r2SCAN+rVV10 run on MoCoPt14 (space group P4/mmm) finished: electronic density of states near the Fermi level (within about 0.4 eV) = 1.044 states/eV per atom, near-EF spin polarization = -2.41 %, highest spin moment of any atom = 2.346 Bohr magnetons
PBEsol run on RhTeBr, V_Te (q = 0) center in a sheet, 36-atom simulation cell (remark: doubtful: the moment doesn't fit the electron count, so bands are partly filled on this k-mesh) finished: net μ_spin per cell = 0.998 Bohr magnetons, highest spin moment of any atom = 0.285 Bohr magnetons
PBEsol+U run on tetragonal AgInS2, Cr_Ag center, 1/8 substitution finished: net μ_spin per cell = 4.927 Bohr magnetons, highest spin moment of any atom = 4.090 Bohr magnetons
PBEsol run on CsAlCl4 (space group Pnma), (100) slab, 17.5-Å-thick slab finished: electron affinity (EA) = 1.7 eV